Calculations on 3-atom In nucleus on an Ir(111) substrate (most stable configuration found, no reaction with the surface) with r²SCAN+rVV10 (remark: this method missed its lab check) yield a binding energy per atom against isolated adatoms (positive if bound) of 0.07 eV, an energy to detach one atom as an isolated adatom of 0.15 eV and a binding energy per atom against free atoms (positive if bound) of 3.73 eV.

With LAK on r²SCAN geometries, we obtain for an O atom (neighbours Ga at 1.79 Å (which has 3 O), Ga at 1.90 Å (5 O), Ga at 2.21 Å (5 O); 2.64 Å from the defect) at an O vacancy with one H 2.1 Å away (charge 0; as H on metal; the missing O was bonded to 3 Ga; the metals nearest to the vacant site are Ga at 1.1 Å, Ga at 1.8 Å, Ga at 3.0 Å, Ga at 3.5 Å and Ga at 3.7 Å) in glassy Ga$_2$O$_3$ (remark: a learned potential made the glass; this form is never the stable one in HSE06) a net s spin on the atom (in its PAW sphere) of 0.005 electrons and a net p spin on the atom (in its PAW sphere) of 0.094 electrons.

Calculations on B on Ga's site next to Fe on Ga's site in wurtzite GaN (P63mc) (charge +1, spin 3, about C1 symmetry, nucleus: Ga with 4 N at 1.95 to 1.96 Å, 3.23 Å from the atom with the most spin) with DFT-HSE06 (remark: a state with opposed spins is lower; not HSE06's ground state; the isotropic part lacks core polarization) yield an isotropic ⁶⁹Ga hyperfine coupling a of 5.59 MHz and an axial ⁶⁹Ga hyperfine coupling b (A∥ = a + 2b) of 0.84 MHz.

Calculations on the F–Sc complex (F$_{\mathrm{O}}$–Sc$_{\mathrm{Hf}}$) in baddeleyite-type hafnium oxide (charge -1, spin 1/2, on the O site with 3 Hf at a mean 2.08 Å, about C1 symmetry, nucleus: Hf with 7 O at 2.07 to 2.24 Å, 3.22 Å from the atom with the most spin) with DD-PBE0 on HSE06 geometries yield a net spin on the atom (in its Voronoi cell) of 0.158 electrons.